Q: What does HSE06 give for Cu2TiIn3O6 [C2/m, No. 12] (remark: doubtful)?
A: The average volume per atom is 14.3 Å³ per atom.

Q: What does SCAN give for Al2Ru [Fm-3m, No. 225]?
A: The DOS near E_F (about ±0.2 eV) is 0.385 states/eV per atom and the average band velocity magnitude at E_F is 8.080 10⁵ m/s.

Q: What does rev-vdW-DF2 give for In2B4N5P [P3m1, No. 156]?
A: The enthalpy of formation is -0.20 eV atom⁻¹.

Task: estimate the r2SCAN result for Mn7Co [R-3m].
Answer: transverse elastic wave velocity in the polycrystal 2.775 km/s and Debye characteristic temperature from elastic data 374.9 K